SnPbSSe (Pmn21, #31), superlattice with a 4 + 4 repeat by rVV10 -> average distance between Pb and its 3 nearest neighbours 2.977 angstrom